Simulation summary

SrCeN2 (R-3m) by r²SCAN => formation energy -1.29 eV/atom